DFT results

Task: estimate the optB88-vdW result for monoclinic In4NSbPAs (Cm) (remark: doubtful: it includes the strain energy of another functional's geometry).
Answer: mixing energy relative to In4NP2As and In4NSb2As in the Cm structure -5.214 meV atom⁻¹